DFT results

| Formula | Case | Functional | Remark | Result |
|---|---|---|---|---|
| the reaction SiF3N(CH3)2* → N(CH3)2* + SiF3* on Si-terminated tetragonal MoSi2(112) | - | rev-vdW-DF2 | not checked against measurements | energy change of the surface reaction, each species adsorbed on its own -0.59 eV |
| CH2CHC_ads → CHCHC_ads + H_ads on aluminum-terminated theta-phase CuAl2(001) | - | r2SCAN+rVV10//rev-vdW-DF2 | not checked against measurements | energy change of the surface reaction, each species adsorbed on its own 0.73 eV |
| clean tungsten (110) surface | reaction Hf(NMe2)4 → C8H23HfN4* + H* (by C-H scission; Hf(NMe2)4 = tetrakis(dimethylamido)hafnium) at a full inhibitor layer of (dimethylamino)trimethylsilane (bound by SiMe3(NMe2) → SiC5H14N* + ½ H2; 2.0 per nm²), less one molecule per cell,, 1.48 nm² surface unit cell | r2SCAN+rVV10 | not checked against measurements | E(adsorbed products) − E(separated reactants) -2.85 eV |
| amorphous SiO2 with 4.1 OH per 100 Å² of surface | reaction O-H* + Hf(MeCp)2Me(OMe) → O-Hf(MeCp)2Me* + MeOH (Hf(MeCp)2Me(OMe) = methoxo(methyl)bis(methylcyclopentadienyl)hafnium) at a full inhibitor layer of trimethoxy(propyl)silane (bound by Si(nPr)(OMe)3 + H* → SiC5H13O2* + CH4O; 2.8 per nm²), less one molecule per cell,, 1.45 nm² surface unit cell | ωB97M-V//r2SCAN+rVV10 | not checked against measurements; a spectator ligand has slipped on or left its metal; one patch of a glass that a learned potential made; the slab has a lower form | E(adsorbed products) − E(separated reactants) -0.41 eV |
| the reaction Ti(CH3CH(CH3)O)3(NH3)* → Ti(CH3CH(CH3)OH)(CH3CH(CH3)O)2(NH2)* on N/Ti-terminated TiN(100) | - | rev-vdW-DF2 | this method puts whole depositions too far uphill | energy change of the surface reaction, each species adsorbed on its own 0.45 eV |
| Si0.5Ge0.5(100)(2×1) at 1 ML Cl coverage (one Cl on each dimer atom) | reaction Cl* + SiHCl3 → H* + SiCl4, 1.22 nm² surface unit cell | HSE06-D3(BJ)//r2SCAN+rVV10 | not checked against measurements; one random arrangement of the alloy | E(adsorbed products) − E(separated reactants) -0.59 eV; reaction energy from the separated reactants to the separated products -0.15 eV; reaction energy for desorption of the gaseous product 0.44 eV |
| amorphous SiCN:H dielectric whose H atomic fraction is 39% (represented by Si36N22C28H54) | reaction Si-H + H2S → Si-SH + H2 of one molecule with one Si-H bond, avg. over 3 typical bond sites | r2SCAN+rVV10 | this method missed its lab check on reaction energies; the glass is a bond-switching model | overall reaction energy from the separated molecule and glass to the reacted glass and gaseous by-product (negative if exothermic) -0.36 eV |
| reaction Ti(N(CH3)2)3(Cp)* → Ti(N(CH3)2)2(Cp)* + N(CH3)2* on Si-terminated C54-TiSi2(111) | - | optB88-vdW//rev-vdW-DF2 | this method puts whole depositions too far uphill | energy change of the surface reaction, each species adsorbed on its own -0.89 eV |
| amorphous TiO2 with 4.1 OH per 100 Å² of surface | reaction [C4H11O3P]* + Ru(tmm)(CO)3 → [C4H11O3P]Ru(tmm)(CO)2* + CO (Ru(tmm)(CO)3 = tricarbonyl(trimethylenemethane)ruthenium) at a full inhibitor layer of butylphosphonic acid (bound by BuPO3H2 + OH* → PC4H10O3* + H2O; 3.4 per nm²), 1.46 nm² surface unit cell | HSE06-D3(BJ)//r2SCAN+rVV10 | not checked against measurements; one patch of a glass that a learned potential made | E(adsorbed products) − E(separated reactants) 0.63 eV |
| the reaction Al(CH3)(Cp)* → Al(CH3)* + (Cp)* on Al-terminated Al3Ti(110) | - | r2SCAN+rVV10//rev-vdW-DF2 | this method puts whole depositions too far uphill | energy change of the surface reaction, each species adsorbed on its own -0.03 eV |
| clean cobalt (0001) surface | reaction Hf(NMe2)4 → C8H23HfN4* + H* (by C-H scission; Hf(NMe2)4 = tetrakis(dimethylamido)hafnium) at a full inhibitor layer of aniline (bound by aniline → C6H6N* + ½ H2; 2.0 per nm²), 1.47 nm² surface unit cell | rev-vdW-DF2//r2SCAN+rVV10 | not checked against measurements; the inhibitors move aside, over an unknown barrier | E(adsorbed products) − E(separated reactants) -0.44 eV |
| a-Si2N2O | reaction Si-N + HF → Si-F + H-N of one molecule with one Si-N bond, lowest value found among bonds of this type | rev-vdW-DF2 on r2SCAN+rVV10 geometries | the same calculation in r2SCAN+rVV10 missed its lab check on reaction energies; a learned potential made the glass; the attacked bond doesn't fully break | reaction energy relative to the gas-phase molecule and the pristine glass (negative = exothermic) -1.26 eV |
| elementary step CCHCHCHCCHC* + * → CHCCHCHCHC* + C* on Ir(111) | - | r2SCAN+rVV10//rev-vdW-DF2 | not checked against measurements | energy change of the surface reaction, each species adsorbed on its own 0.08 eV |
| dissociation step *CH2CH → *CH2 + *CH on the (0001) facet of Ru | - | RPBE//rev-vdW-DF2 | not checked against measurements | energy change of the surface reaction, each species adsorbed on its own -0.27 eV |
| the reaction CH3Br* → CH3* + Br* on Mo(111) | - | RPBE//rev-vdW-DF2 | not checked against measurements | energy change of the surface reaction, each species adsorbed on its own -2.24 eV |
| m-ZrO2(-111) hydroxylated with 4.5 bridging OH nm⁻² | reaction [C6H6N]* + MoCl5 → Cl* + [C6H6N]MoCl4* at a full inhibitor layer of aniline (bound by aniline + OH* → C6H6N* + H2O; 2.3 per nm²), 1.33 nm² surface unit cell | rev-vdW-DF2//r2SCAN+rVV10 | not checked against measurements; in the adsorbed product the ligand only bridges to the surface | E(adsorbed products) − E(separated reactants) -1.60 eV |